Calculated properties

Formula  System  Theory  Remark  NQCC C_Q for ¹⁷O [MHz]
low-density a-InGaZnO4 model with ρ = 5.24 g·cm⁻³  O atom (bonded to 3 In; 3.85 Å from the defect) at interstitial H (charge +1; as a hydroxyl; nearest metals In at 2.8 Å, Zn at 2.9 Å, In at 3.0 Å, Zn at 3.0 Å and In at 3.1 Å)  HSE06 on r2SCAN geometries  such values missed their lab check; a learned potential made the glass; includes a lasting rearrangement of the glass  6.55